Calculated properties

compound; symmetry; theory; bulk elastic modulus [GPa]
tetragonal ordered Hf0.5Zr0.5Ga; I4_1md, tetragonal; r2SCAN; 128